HSE06 hybrid DFT gives Fe at the Ru position (Fe_Ru) in BaLaNiRuO6 (I-4) (1 of 4 replaced) (remark: doubtful: the cell isn't fully relaxed) a calculated largest eigenvalue gap in the neighborhood of the Fermi level of 1.863 eV, a calculated gap between the highest occupied and lowest unoccupied levels of 1.863 eV, a total spin moment m_s of the cell of 20 μ_B and a highest spin magnetic moment among all atomic sites of 3.032 μ_B. vdW-DF-cx predicts that Se at the Te position (Se_Te) (next to 2 Cd and 2 Hg) in Cd3HgTe4 (P-4m2) (25% Se doping) has a calculated largest eigenvalue gap in the neighborhood of the Fermi level of 0.228 eV and a calculated gap between the highest occupied and lowest unoccupied levels of 0.228 eV. Experiment gives Cd0.75Hg0.25Te (alloy, F-43m) an optical gap of 1.03 eV (film, electrodeposited, annealed at 300 C, optical absorption). HSE06 hybrid DFT gives Al at the Zn position (Al_Zn) (site 2 of 3) in Cd3HgZn3Te7 (Cm) (1 of 9 replaced) a calculated largest eigenvalue gap in the neighborhood of the Fermi level of 1.346 eV and a calculated gap between the highest occupied and lowest unoccupied levels of 0.000 eV. HSE06 hybrid DFT predicts that O substituting for F (next to 1 Hf and 1 Li) in Li2CaHfF8 (I-4) (1 in 32) has a calculated largest eigenvalue gap in the neighborhood of the Fermi level of 4.148 eV, a calculated gap between the highest occupied and lowest unoccupied levels of 4.016 eV, a total spin moment m_s of the cell of 1 μ_B and a highest spin magnetic moment among all atomic sites of 0.831 μ_B.